## monoclinic Mo2WZrS6Te2 [Cm, monoclinic]
r2SCAN results
electronic density of states near the Fermi level (within about 0.4 eV): 0.409 states/eV per atom

## monoclinic ordered In0.5GaAl0.5O3 [C2/c, monoclinic], (001)-oriented surface, 10.4 Å thick
r2SCAN+rVV10 results
conduction band minimum below the vacuum level: 4.8 eV

## alpha-ZrI2, two-dimensional structure, layer count 1
r2SCAN+D3(BJ) results
conduction-band effective mass: 0.61 m₀

## monoclinic SrCuMnTe3 [P21/m, monoclinic]
r2SCAN+rVV10 results
remark: doubtful: it includes the strain energy of another functional's geometry
formation enthalpy: -0.8 eV per atom

## monoclinic CaTeO4 [P2/c, monoclinic], Sb atom occupying a Ca lattice site, site fraction 1/8
optB88-vdW results
remark: doubtful: it includes the strain energy of another functional's geometry
substitutional energy: 5.3 eV

## orthorhombic ordered Hf0.5Ti0.5NbO4 [Cmm2, orthorhombic], (010)-oriented surface, 10.1 Å thick
HSE06 results
remark: doubtful
ionization potential (IP): 4.0 eV

## hexagonal Sc2CS [P63/mmc, hexagonal], (11-20)-oriented surface, 6.8 Å thick
r2SCAN results
ionization potential (IP): 4.2 eV

## monoclinic V7Mo2 [C2/m, monoclinic], (100)-oriented surface, 4.5 Å thick
HISS results
calculated E_gap: 0.0 eV

## triclinic NbSe2IBr [P-1, triclinic], two-dimensional structure, N = 2 layers
r2SCAN+rVV10 results
conduction-band effective mass: 1.12 m₀

## ilmenite NiTiO3 [R-3, rhombohedral], Pb atom occupying a Ni lattice site, site fraction 1/8
PBEsol results
remark: not the ground state
total magnetization of the cell: 14 Bohr magnetons
maximum local spin moment: 1.521 Bohr magnetons

## In6N3PAs2 [Cm], neutral P-on-N antisite (site 1 of 3), 36-atom cell
r2SCAN+D3(BJ)-ATM results
calculated E_LUMO − E_HOMO: 0.000 eV

## Li2TeI6, two-dimensional structure
HSE06 results
ionization potential (IP): 6.9 eV

## rhombohedral Co4NiCu2 [R-3m, rhombohedral], (11-20)-oriented surface, 4.9 Å thick
PBEsol results
work function: 4.5 eV

## LaRh2P2 [I4/mmm], (100) surface, 4.1 Å film
HSE06 results
electronic density of states near the Fermi level (within about 0.2 eV): 0.622 states/eV per atom

## RuAl8, (100)-oriented film, slab thickness ca. 13 Å, Miller indices {110} in the underlying cubic lattice, Co substitution at the outermost Al positions
PBEsol results
mean nearest-neighbour distance: 2.447 Å
vertical distance between the top and bottom atoms: 10.24 Å
substituent–host nearest-neighbor distance in the film: 2.246 Å

## Cs2RbInI4 [P2/m], neutral In vacancy, 32-atom cell
PBEsol results
remark: doubtful: the moment doesn't fit the electron count, so bands are partly filled on this k-mesh
total magnetization of the cell: 0.501 Bohr magnetons
maximum local spin moment: 0.059 Bohr magnetons